Computed values

Compound; Functional; Remark; Thermochemical threshold energy at 0 K [eV]
gas-phase dissociative ionization e⁻ + RuCpH(CO)2 → RuCp(CO)2⁺ + H + 2 e⁻; r2SCAN-D4//ωB97X-D3(BJ); not checked against measurements; 10.18
gas-phase ion-pair formation e⁻ + YHEt2 → YHEt⁺ (rearranged) + C2H5⁻ + e⁻; PBE0-D3(BJ)//ωB97X-D3(BJ); not checked against measurements; 8.64
gas-phase dissociative electron attachment e⁻ + GeMe3Et → GeMe3 + C2H5⁻; PBE0-D3(BJ)//ωB97X-D3(BJ); not checked against measurements; 3.54
gas-phase fragmentation of ZnCl(OAc) into separated OAc⁺ (isomerized) and ZnCl⁻ ions by inelastic electron scattering; r2SCAN-D4//ωB97X-D3(BJ); not checked against measurements; 9.98
the gas-phase dissociative ionization e⁻ + Ru(EtCp) → Ru⁺ + EtCp + 2 e⁻; ωB97M-V//ωB97X-D3(BJ); "not checked against measurements; unsure, as CCSD(T) disagrees; an atom's spin-orbit lowering may be too small"; 10.16
the gas-phase dissociative ionization e⁻ + AsH(iPr) → AsH⁺ + iPr + 2 e⁻; PBE0-D3(BJ)//ωB97X-D3(BJ); not checked against measurements; 11.88
reaction MgI(OH)(g) + e⁻ → MgI(g) + OH⁺(g) + 2e⁻; ωB97M-V//ωB97X-D3(BJ); not checked against measurements; 17.60
gas-phase dissociative ionization e⁻ + YEtCl2 → YCl2 + C2H5⁺ + 2 e⁻; r2SCAN-D4//ωB97X-D3(BJ); not checked against measurements; 10.92
gas-phase dissociative electron attachment e⁻ + GaCl(NEt2) → GaCl⁻ + NEt2; PBE0-D3(BJ)//ωB97X-D3(BJ); not checked against measurements; 0.53
the gas-phase dissociative electron attachment e⁻ + NiCpH → NiCp⁻ + H; ωB97M-V//ωB97X-D3(BJ); "not checked against measurements; a ground state's spin is unsure"; 2.14
the gas-phase dissociative electron attachment e⁻ + ZnEt(nPr) → ZnEt⁻ + nPr; B2GP-PLYP-D3(BJ)//ωB97X-D3(BJ); not checked against measurements; 2.06
gas-phase dissociative ionization e⁻ + MoCpCl(CO)3 → MoCl(CO)3 + Cp⁺ + 2 e⁻; r2SCAN-D4//ωB97X-D3(BJ); not checked against measurements; 11.32
gas-phase dissociative electron attachment e⁻ + SnMe3(NMe2) → SnMe3⁻ + NMe2; ωB97M-V//ωB97X-D3(BJ); not checked against measurements; 1.15
gas-phase electron-impact dissociative ionization e + CFClI2 → CFClI⁺ + I + 2e; r2SCAN-D4//ωB97X-D3(BJ); -; 9.58
gas-phase dissociative ionization e⁻ + MoCl2(OMe) → MoCl2⁺ + OCH3 + 2 e⁻; ωB97M-V//ωB97X-D3(BJ); not checked against measurements; 12.48
the gas-phase dissociative electron attachment e⁻ + Mn(OH)(CO)3 → Mn(CO)3 + OH⁻; PBE0-D3(BJ)//ωB97X-D3(BJ); "not checked against measurements; the double hybrid and the other functionals disagree"; 2.32